formula; symmetry; system; functional; remark; result
cubic lanthanum sesquioxide; -; K_i center; DD-RSH-CAM; this charge state isn't settled; "minimum K–O interatomic distance in charge state +1 2.59 Å; minimum K–O interatomic distance in charge state 0 2.57 Å"
rhombohedral BaTiO3; R3m; K on Ba's site; DFT-HSE06; -; "minimum K–O interatomic distance in charge state +1 2.54 Å; displacement of K from the lattice site in charge state +1 0.12 Å; minimum K–O interatomic distance in charge state -1 2.79 Å; displacement of K from the lattice site in charge state -1 0.02 Å"